Simulation summary

AK13 gives Ag2Sc2S3Se (space group C2) an electron effective mass m* of 1.43 m0. BLYP gives Ti2PtNiGe2 (space group P-4m2) a computed lowest direct bandgap of 0.599 eV. r²SCAN gives TaInS2 (space group P-6m2) (+2.4% axial strain in the [0001] direction) a mean strain normal to the load axis of -0.013 %. r²SCAN predicts that LuIr2Al3 (space group P6/mmm) has a resistivity ρ at 300 K of 19 micro-ohm cm.